Computed values

[harmonic transition-state theory on r2SCAN+rVV10//rev-vdW-DF2] surface reaction cyclo[CH2CHCHCHCH2CHCHCH](ads) → cyclo[CH2CHCHCHCHCHCHCH](ads) + H(ads) on PtSi(011) (Si termination, b < a < c setting) (remark: the same calculation in rev-vdW-DF2 missed its lab check on barriers): log10 of the forward rate constant in s⁻¹ (200 °C) = 5.2, log10 of the forward rate constant in s⁻¹ (300 °C) = 6.5, log10 of the forward rate constant in s⁻¹ (400 °C) = 7.4, log10 of the backward rate constant in s⁻¹ (300 °C, per site at unit coverages) = 6.4
[harmonic transition-state theory on rev-vdW-DF2] surface step CH2CHCHCH* + O* → CHCHCHCH* + OH* on the (0001) face of ruthenium (remark: this method missed its lab check on barriers): log10 of the forward rate constant in s⁻¹ (200 °C, per site at unit coverages) = -2.2, log10 of the forward rate constant in s⁻¹ (300 °C, per site at unit coverages) = 0.4, log10 of the forward rate constant in s⁻¹ (400 °C, per site at unit coverages) = 2.3, log10 of the backward rate constant in s⁻¹ (300 °C, per site at unit coverages) = 2.3
[harmonic transition-state theory on optB88-vdW//rev-vdW-DF2] breakdown of the acetylacetonate complex Al(CH3CH(CH2)CH3)2(acac) into Al(CH3CH(CH2)CH3)(acac) and CH3CH(CH2)CH3 (all adsorbed) on the aluminum/nickel-terminated (110) face of NiAl, acac: acetylacetonate (remark: the same calculation in rev-vdW-DF2 missed its lab check on barriers): log10 of the forward rate constant in s⁻¹ (200 °C) = 6.7, log10 of the forward rate constant in s⁻¹ (300 °C) = 7.9, log10 of the forward rate constant in s⁻¹ (400 °C) = 8.8, log10 of the backward rate constant in s⁻¹ (300 °C, per site at unit coverages) = 3.0, log10 of the reaction probability per collision from the gas (300 °C) = -2.0
[harmonic transition-state theory on RPBE//rev-vdW-DF2] reaction cyclo[CH(SiI)CHCHCHCH]* → (Cp)* + SiI* on Ni/Si-terminated NiSi(111) (remark: the barrier may be too low, as DFT didn't follow the whole path): log10 of the forward rate constant in s⁻¹ (200 °C) = 9.9, log10 of the forward rate constant in s⁻¹ (300 °C) = 10.7, log10 of the forward rate constant in s⁻¹ (400 °C) = 11.2, log10 of the backward rate constant in s⁻¹ (300 °C, per site at unit coverages) = 1.7
[harmonic transition-state theory on optB88-vdW//rev-vdW-DF2] surface step CH2CHC(C)O* + O* → CHCHC(C)O* + OH* on the (321) face of molybdenum (remark: the same calculation in rev-vdW-DF2 missed its lab check on barriers): log10 of the forward rate constant in s⁻¹ (200 °C, per site at unit coverages) = 0.0, log10 of the forward rate constant in s⁻¹ (300 °C, per site at unit coverages) = 2.2, log10 of the forward rate constant in s⁻¹ (400 °C, per site at unit coverages) = 3.7, log10 of the backward rate constant in s⁻¹ (300 °C, per site at unit coverages) = 4.1
[harmonic transition-state theory on r2SCAN+rVV10//rev-vdW-DF2] the reaction SiOC(CF3)(CHC(CF3)(O))* → hfac* + Si* on Rh(211), hfac: hexafluoroacetylacetonate (remark: the same calculation in rev-vdW-DF2 missed its lab check on barriers; the barrier may be too low, as DFT didn't follow the whole path; the slab's lower magnetic state isn't used): log10 of the forward rate constant in s⁻¹ (200 °C) = 0.0, log10 of the forward rate constant in s⁻¹ (300 °C) = 2.2, log10 of the forward rate constant in s⁻¹ (400 °C) = 3.7, log10 of the backward rate constant in s⁻¹ (300 °C, per site at unit coverages) = 4.7
[harmonic transition-state theory on rev-vdW-DF2] step SiN(CH3)2(ad) + H(ad) → HN(CH3)2(ad) + Si(ad) on the Si termination of IrSi(011) in the b < a < c cell setting (remark: this method missed its lab check on barriers): log10 of the forward rate constant in s⁻¹ (200 °C, per site at unit coverages) = 3.1, log10 of the forward rate constant in s⁻¹ (300 °C, per site at unit coverages) = 4.9, log10 of the forward rate constant in s⁻¹ (400 °C, per site at unit coverages) = 6.1, log10 of the backward rate constant in s⁻¹ (300 °C, per site at unit coverages) = 4.7
[harmonic transition-state theory on optB88-vdW//rev-vdW-DF2] decomposition of adsorbed IrO(CH2CHCHCH2) to adsorbed IrO and adsorbed CH2CHCHCH2 on the Ir(211) surface (remark: the same calculation in rev-vdW-DF2 missed its lab check on barriers; the barrier may be far too high, as the path may not begin at the reactant's lowest pose): log10 of the forward rate constant in s⁻¹ (200 °C) = 7.8, log10 of the forward rate constant in s⁻¹ (300 °C) = 8.8, log10 of the forward rate constant in s⁻¹ (400 °C) = 9.4, log10 of the backward rate constant in s⁻¹ (300 °C, per site at unit coverages) = 1.2